Sn4 cluster on Rh(111), lowest total energy among the structures sampled, no cluster-surface reaction; r2SCAN+rVV10 (remark: this method missed its lab check; the program warned about an electronic state; the slab's magnetism may be an artefact); energy per atom to break the cluster up completely into isolated adatoms on the surface: 0.08 eV; dissociation energy for loss of one atom as an isolated adatom: 0.12 eV; per-atom atomisation energy of the adsorbed cluster into gas-phase atoms, leaving the clean slab: 5.01 eV; energy to split into supported clusters of 2 and 2 atoms: 0.12 eV
H/Si(100)-(2×1) at 1 ML coverage (one H on each dimerized Si), band of the skeletal bend at Si bonded to C, two O and Si (the 2nd highest in wavenumber of 3 such; one mode per cell) at the reacting site after the step Si-H* + SiPh(OMe)3 → Si-SiPh(OMe)2* + MeOH, 1.2 nm² supercell; r2SCAN+rVV10 (remark: the product may have lower forms); proportion of the band due to the named motion: 33 %
abstraction reaction RhCl3 + GeH3 → RhCl2 + GeH3Cl in the gas phase; CCSD(T)//ωB97X-D3(BJ) (remark: the same calculation in ωB97M-V missed its lab check on activation energies; a ground state's spin is unsure; its basis overbinds saddles with such heavy atoms, so the barrier is probably too low); ΔH≠ at T = 298 K, doublet spin surface, step 1 of 2, relative to separated reactants: -221.2 kJ/mol
amorphous gallium-zinc oxide (1:5 Ga:Zn), O atom (neighbours Ga at 1.95 Å (which has 4 O), Zn at 1.95 Å (4 O), Zn at 1.96 Å (4 O), Zn at 2.02 Å (4 O)), pristine, quenched model 3, 1 eV broadening, energies calibrated against the measured ZnO peak; r2SCAN with half a core hole (remark: not checked against measurements; a learned potential made the glass); O K-edge XANES peak height (absolute cross section, peak 1 of 2): 1.01 Mb; cross section at the 2nd of 2 maxima in the O K-edge NEXAFS: 1.33 Mb
a Si dangling bond (backed by three Si) near the interface of HfSiO4 on Si(001), 0.6 Å into the Si from interface 1, the upper (001) face of Si against HfSiO4, total charge 0, reaction: Si• + H2S → Si-SH + H; r2SCAN+rVV10 + transition-state theory with a kT/h prefactor (remark: one path at one site in one model; a route with other bond changes is lower; the released atom ends up bonded, not free; an end point may not be fully relaxed; more than one step, with one saddle converged; not checked against measurements); common logarithm of the zero-point-corrected back-reaction rate in s⁻¹ at 125 °C: 9.5; common logarithm of the zero-point-corrected back-reaction rate in s⁻¹ at 400 °C: 11.1
gaseous MoCl4(NEt2), name: tetrachloro(diethylamido)molybdenum; binary-encounter-Bethe (BEB) theory on G0W0 levels//ωB97X-D3(BJ) (remark: not checked against measurements); ionization rate constant Kiz for Maxwellian electrons at Te = 2 eV: 8.2e-16 m³/s; ionization rate constant Kiz for Maxwellian electrons at Te = 3 eV: 6.9e-15 m³/s; ionization rate constant Kiz for Maxwellian electrons at Te = 5 eV: 4.6e-14 m³/s; ionization rate constant Kiz for Maxwellian electrons at Te = 10 eV: 2.4e-13 m³/s
monolayer of MoS2 with S replaced by O at 2.9 per nm², recoil ejection of Mo from the surface, outward normal kick, Mo site with 4 Mo-S and 2 Mo-O bonds to the surface, 1.66 Å down from the uppermost atom, 1.40 nm² surface cell at 0 K; r2SCAN meta-GGA; mean Mo–S anchoring bond length, pre-kick: 2.41 Å; mean Mo–O anchoring bond length, pre-kick: 2.09 Å; pre-recoil Bader charge QB of the Mo that receives the kick: 1.37 e; average QTAIM charge of the O atoms directly bonded to it before the impulse: -0.94 e; average QTAIM charge of the S atoms directly bonded to it before the impulse: -0.55 e
Ru(0001) precovered with 1/4 ML O in hcp hollow sites (2×2) after adsorption of 15.9 F atoms per nm², surface unit cell of 1.01 nm²; r2SCAN+rVV10 (remark: a rebuilt layer, which a real surface needn't reach; this method missed its lab check on level shifts); ΔΦ relative to the unmodified surface: 2.67 eV
a-SiO2 (4.1 OH/nm²), band of the bend of OH bonded to Si (mixed with the Si-O stretch of OH bonded to Si; the higher in wavenumber of 2 such; one mode per cell) at the reacting site before the step O-H* + O-SiCl3* → (O)2SiCl2* + HCl (earlier: SiCl4 binds at O-H and loses Cl as HCl), 1.5 nm² supercell; DFT (PBEsol) (remark: not checked against measurements; one small patch, and a learned potential made the glass; rough, from few k-points); in-plane IR intensity per cell (x + y): 46 km/mol
gaseous Ge(OH)(acac), name: (acetylacetonato)(hydroxo)germanium; binary-encounter-Bethe (BEB) theory on G0W0 levels//ωB97X-D3(BJ) (remark: not checked against measurements); E(σ_max) for electron-impact ionization: 78 eV
hydroxyl-covered β-Ga2O3(010) slab with 5.8 terminal and 5.8 bridging OH per nm² of surface, C atom (in C3H9Si; bonded to 3 H and Si; one of 3 alike) of reacted SiMe3Cl (split into C3H9Si (on O) and Cl (on Ga)), θ = 0.73 nm⁻²; HSE06 ΔSCF on r2SCAN+rVV10 geometries (remark: not checked against measurements; other products may be lower); C 1s BE shift referenced to C attached to 3 H and one Si in chlorotrimethylsilane vapor: -0.72 eV
gaseous GeFCl, name: chlorofluorogermylene; binary-encounter-Bethe (BEB) theory on G0W0 levels//ωB97X-D3(BJ) (remark: not checked against measurements); electron-impact total ionization cross section (TICS) at 100 eV: 7.49 Å²; electron-impact total ionization cross section (TICS) at 200 eV: 5.99 Å²; electron-impact total ionization cross section (TICS) at 500 eV: 3.55 Å²; electron-impact total ionization cross section (TICS) at 1000 eV: 2.16 Å²
monoclinic hafnium dioxide, La–Zr complex (La_Hf–Zr_Hf), q = -1; r2SCAN meta-GGA (remark: such values missed their lab check); O 1s initial-state CLS (binding-energy scale, perfect-crystal reference) of one atom at a distance of 4.3 Å from the defect centre: -0.31 eV
gas-phase dissociative electron attachment e⁻ + ZrCpF2 → ZrF2 + Cp⁻; CCSD(T)//ωB97X-D3(BJ) (remark: not checked against measurements; a ground state's spin is unsure); Eth (thermochemical, 0 K): 2.95 eV
decomposition of MoO2Cl2* to MoOCl2* + O* over silicon-terminated Mo3Si(110) with preadsorbed molybdenum (17.7 atoms/nm²), 1.35 nm² surface supercell; optB88-vdW//rev-vdW-DF2 (remark: the same calculation in rev-vdW-DF2 missed its lab check on clean surfaces' barriers; the barrier may be far too high, as the path may not begin at the reactant's lowest pose); energy of the activated complex relative to the reactant in the gas phase: -6.82 eV
reaction SiH3N(CH3)2* → N(CH3)2* + SiH3* on Ni-terminated δ-Ni2Si(100) (axes b < a < c) precovered with 5.7 Cl per nm², 1.05 nm² surface supercell; optB88-vdW//rev-vdW-DF2 (remark: the same calculation in rev-vdW-DF2 missed its lab check on clean surfaces' barriers; the layer rearranges into a higher form than its reference, and a lower one may exist); energy of the activated complex relative to the reactant in the gas phase: -0.97 eV; change in transition-state energy from the clean surface, with both energies relative to the gas: 0.29 eV
atomic sulfur incorporated interstitially just below the (100)-oriented Pd surface, 1.6 S nm⁻², minimum-energy subsurface site no deeper than 2.15 Å; rev-vdW-DF2 (remark: a host atom moved far off its site); maximum atomic displacement d_max in the host: 1.27 Å; host-lattice strain energy: 1.77 eV
amorphous GeSe network, one H2 molecule, solute at rest in its lowest-energy site in one amorphous cell, centred 3.42 Å from the nearest atom of the solute-free host, minimum solute–host separation r(H–Se) = 3.21 Å; r2SCAN+rVV10 (remark: a learned potential made the glass); highest harmonic frequency from the guest-only partial Hessian: 4320 cm^-1; 2nd highest harmonic frequency from the guest-only partial Hessian: 240 cm^-1; 3rd highest harmonic frequency of the guest (host atoms fixed): 190 cm^-1; 4th highest harmonic frequency of the guest (host atoms fixed): 160 cm^-1
nickel monoaluminide (space group Pm-3m, No. 221), dissolved Be, chemical-potential range limited by precipitation of the pure elements or by vacancies forming spontaneously, without other compounds as competing phases; optB86b-vdW on r2SCAN geometries (remark: the same calculation in r2SCAN missed its lab check; this route is in doubt); activation energy for Ni-vacancy-mediated diffusion at equilibrium under Ni-rich conditions, referenced to the most stable site: 5.29 eV; activation energy for Al-vacancy-mediated diffusion at equilibrium under Ni-rich conditions, referenced to the most stable site: 2.66 eV; activation energy for Ni-vacancy-mediated diffusion at equilibrium under Al-rich conditions, referenced to the most stable site: 2.27 eV; activation energy for Al-vacancy-mediated diffusion at equilibrium under Al-rich conditions, referenced to the most stable site: 3.90 eV
corundum (aluminium oxide), Ge–Zn complex (Ge_Al–Zn_Al), spin-1/2 center with charge -1 and roughly C3 symmetry; r2SCAN on HSE06 geometries (remark: this charge is never the stable one); total net spin on aluminum atoms: 0.02 electrons; total net spin on germanium atoms: 0.41 electrons; total net spin on oxygen atoms: 0.57 electrons; total net spin on zinc atoms: 0.00 electrons
a free-standing (010) film of 6 cation layers cut from polar orthorhombic (Pca21) Hf0.5Zr0.5O2, polar axis c, Hf and Zr in alternate planes, with 1 × (O replaced by 2 F) on each face per 27 Å² cell; r2SCAN+rVV10 (remark: not checked against measurements; the bare film is only metastable); formation energy of the F-substituted slab from the clean slab and HF with loss of H2O, per O replaced by 2 F (negative if favourable): -2.735 eV; ionization potential change ΔI compared with the bare slab (bulk valence band top to vacuum level, both faces averaged): 1.19 eV
amorphous InGaZnO4 with 6.9 OH per nm², band of the torsion of CH3 bonded to C (2 modes per cell) at the reacting site before the step O-SiH2(NHtBu)* + H2O → O-SiH2(OH)* + tBuNH2 (earlier: SiH2(NHtBu)2 binds at O-H and loses NHtBu as tBuNH2), 1.2 nm² cell; DFT (PBEsol) (remark: not checked against measurements; one small patch, and a learned potential made the glass); absolute IR intensity A per cell (E-field perpendicular to the surface): 0.0 km/mol
(10-10) face of AlN whose topmost Al atoms each carry one NH2 and whose topmost N atoms each carry one H, band of the Al-N stretch of NH2 bonded to Al and Mo (mixed with the wag of NH2 bonded to Al; 2 modes per cell) at the reacting site after the step N-H* + MoO2Cl2 → N-MoO2Cl* + HCl, 0.9 nm² supercell; r2SCAN+rVV10 (remark: the product may have lower forms); d_avg of the bonds involved in the stretching mode: 1.901 Å; Cartesian IFC between the bonded atoms in the bond direction: 10.2 eV/Å²
interstitial Ag atom in Si-rich hydrogenated amorphous silicon nitride (a-SiN:H) containing 13 at.% H, total charge +1, sample mean over the set of cells; PBEsol on r2SCAN geometries (remark: not checked against measurements; the glass is a bond-switching model; a lower path may be missing); migration barrier over 10 Å from the lowest-energy site: 1.60 eV